Simulation summary

Sc₁₆HgSr₇Se₃₂ (Cm, no. 8) was studied in HSEsol, where its net moment equals 0.0 μB per atom.

Interstitial helium (Heᵢ) in Pt₃Sc₂Ca (P4/mmm, no. 123) was studied in r²SCAN, where its binding energy of one added He atom equals -2.11 eV, its volume that one added He atom takes up equals 9.9 Å³ and its change of the cell's net moment with one He atom added equals 0.00 μB.

A neutral vacancy on the oxygen sublattice (V_O) in NASICON-type SrTi₄P₆O₂₄ (in the oxygen-rich limit) was studied in r2SCAN+U, where its defect formation energy equals 4.8 eV.

SrB₃O₅F (P2₁, no. 4) was studied in r²SCAN, where its volume equals 9 Å³ per atom.

IrFe₃Sc₂ (R3̄m, no. 166) was studied in r²SCAN, where its volume equals 15 Å³ per atom.

Within r2SCAN+rVV10, ScSCl (Pmmn, no. 59) is found to have a volume of 23 Å³ per atom.

Within r2SCAN+rVV10, Nd₁₈K₂Te₂₁ (P6̄2m, no. 189) is found to have a bulk modulus of 42 GPa.

Within r2SCAN+rVV10, SrNi (P63/mmc) is found to have an energy of formation of 0.0 eV per atom.

HfK₂GeO₅ (Cmcm, no. 63) was studied in r2SCAN+rVV10, where its shear modulus equals 48 GPa and its Young's modulus equals 128 GPa.

A (010)-oriented surface of CoW₃B₃ (Cmcm, no. 63) (non-spin-polarized) was studied in r²SCAN, where its surface energy equals 3.5 J/m².

The (110) surface of Rh3In5Te2 (I-43m) was studied in GGA-PBEsol, where its surface energy equals 0.8 J/m².

Within r²SCAN, KNaTlAlF6 (F-43m) is found to have a computed least direct gap of 6.01 eV.

A (201)-oriented surface of FeTiSb (Pnma, no. 62) was studied in r²SCAN, where its surface energy equals 1.1 J/m².

Within r²SCAN, Rh₃MgTl₂O₈ (P6₃/mmc, no. 194) is found to have a density of 7.32 g/cm³, an energy above competing phases of 62 meV/atom, a cohesive energy of 4.35 eV/atom and a states at Fermi level of 0.19 per eV per atom.

Within r²SCAN, BaLiAs (P6₃/mmc, no. 194) is found to have a volume of 27 Å³ per atom.

RhNiTe (P4/nmm, no. 129) was studied in r2SCAN+rVV10, where its net moment equals 0.0 μB per atom.

AgGaSi3H2Cl3 (C2/m) was studied in HSE06, where its computed band gap equals 2.2 eV.

Within r²SCAN, half-Heusler ScAuSn (F-43m) is found to have a density of 8.87 g/cm³, an energy above competing phases of -167 meV/atom and a cohesive energy of 4.42 eV/atom.

Within r²SCAN, Ni₅Ge₃ (I4/mmm, no. 139) is found to have a net moment of 0.0 μB per atom.

Ru₄TiBa₆CsO₁₈ (P3̄m1, no. 164) was studied in GGA-PBEsol, where its density equals 6.17 g/cm³, its energy above competing phases equals 15 meV/atom and its states at Fermi level equals 0.27 per eV per atom.

Within r²SCAN, a (001)-oriented surface of Hf₇Li₈N₁₂ (C2/m, no. 12) is found to have a surface energy of 0.5 J/m².

HfRaN₂ (Pna2₁, no. 33) was studied in r²SCAN, where its net moment equals 0.0 μB per atom.

Within r2SCAN+rVV10, a (105)-oriented surface of Th₂MnN₃ (Immm, no. 71) is found to have a work function of 2.8 eV.

MgCaTe₂ (P3̄m1, no. 164) was studied in HSE06, where its complexity factor of the holes in HSE06 equals 1.2, its hole mass in HSE06, in the lightest direction equals 0.48 mₑ, its hole mass in HSE06, in the heaviest direction equals 0.94 mₑ, its least vertical distance from the holes' band to the next, near its edge, in HSE06 equals 0.04 eV, its assured complexity factor of the holes in HSE06 equals 1.2 and its assured density-of-states mass of the holes in HSE06 equals 0.65 mₑ.

AlAgCu (P4/nmm, no. 129) was studied in r²SCAN, where its computed band gap equals 0.0 eV.

Within r²SCAN, Sn₈Cu₂PdRhSb₄ (I4/mmm, no. 139) is found to have an energy of formation of 0.0 eV per atom.

SnZnP₂ (Cm, no. 8) was studied in DD-RSH-CAM with spin-orbit coupling, where its computed band gap equals 1.2 eV. When SnZnP2 (I-42d) is measured, the band gap is 1.45 eV (298 K).

Within HSE06, R-Nb₂O₅ is found to have a computed least direct gap of 4.35 eV. Experimentally, Nb2O5 (orthorhombic, Pbam) has a band gap of 3.5 eV.

YBi11W4Te4O42 (P1) was studied in r2SCAN+U (remark: the crystal is unstable), where its energy to give off O2 equals 0.80 eV per molecule.

Ca4V9C19 (Cmmm) was studied in r²SCAN, where its density equals 3.91 g/cm³, its energy above competing phases equals 155 meV/atom, its cohesive energy equals 6.37 eV/atom and its states at Fermi level equals 0.40 per eV per atom.

Within r²SCAN, a (110)-oriented surface of Sn₂MnO₅ (Cmcm, no. 63) is found to have a work function of 4.7 eV.

Within r²SCAN, Ti₁₉AsS₃₆ (P3̄m1, no. 164) is found to have a net moment of 0.0 μB per atom.